DFT results

Mo3Mn3C (space group Fd-3m), (110) surface by r²SCAN → γ_surf 2.68 J/m^2
Gd12Ta3VO28 (space group C2/m) by r²SCAN → K_0 140 GPa
MnNbCl6 (space group P-31c) by r²SCAN (remark: the magnetic order is undecided) → maximum magnetic moment on an individual atom 4.44 μB, saturation magnetization 0.33 T, FM stabilisation energy against the most favourable competing order 0.0 meV per magnetic atom
Li2GeTeO6 (space group R3) by r²SCAN → formation energy -1.74 eV per atom
Mn2FeSi (space group F-43m) by r²SCAN → crystal elongation from the Wulff construction 1, flatness of the equilibrium crystal habit 1, average surface energy γ_avg of the Wulff particle 2.131 J/m^2, formation energy of a 5-nanometer particle -0.031 eV per atom, sphericity of the Wulff shape 0.97
KAg7Al8O16 (space group P1) by r²SCANh → V/N 12.8 Å3/atom
ZrTi4C5 (space group I4/m), (001) surface plane by r²SCAN (remark: on (001), next to C and Ti) → kinetic barrier to dissociative adsorption of H2 gas with the r2SCAN meta-GGA 0.54 eV, r2SCAN H2* dissociation barrier 0.68 eV, TS energy for H2 bond scission calculated with the r2SCAN meta-GGA 0.54 eV
Th3P2Te (space group P6_3/mmc) by r²SCAN → net magnetic moment μ 0.00 Bohr magnetons per atom
Ni2O3 (space group R-3c) by r²SCAN+U → formation energy -0.94 eV per atom [observed: Ni2O3 (phase not stated): formation enthalpy -489.5 kJ/mol, or -1.015 eV/atom]
Hf5Ge4 (space group Pnma), (010) surface plane by RPBE → E_ad of H using RPBE -0.94 eV
Na2AgP (space group Cmcm) by r²SCAN → shear modulus μ 19 GPa, elastic modulus (E) 48 GPa
Zn2AuAlS4 (space group I-42m) by a fit to the RPA's screening (on r²SCAN's bands) → range-separation parameter μ 1.28 Å⁻¹
Ba2CdSe3 (space group Pnma) by GGA-PBEsol → calculated minimum direct band gap 1.64 eV
CaB5O7F3 (space group Cmc2_1) by derived from HSE06, and from the study of doping limits (r²SCAN, against HSE06's band edges) → separation of the n-type and p-type Fermi-level pinning energies 4.60 eV
Fe2VSe4 (space group C2/m) by r²SCAN → density ρ 5.53 g/cm3, energy relative to competing phases 80 meV/atom, cohesive energy 4.00 eV per atom, total density of states (TDOS) at E_F 0.29 per eV per atom
Zr2HgN (space group P6_3/mmc) by r²SCAN → V/N 17.3 Å3/atom